* monoclinic BiSbSe3 (#8): PBE+D3(BJ) (remark: doubtful: the gap is so narrow that the bands may be inverted) hole eff. mass (directional harmonic avg.) 0.352 m0